r2SCAN, harmonic predicts that lithium metagermanate [#36] (element: Li) has a square root of the one-axis MSD of lithium atoms at 298 K calculated with the r²SCAN functional of 0.108 Å.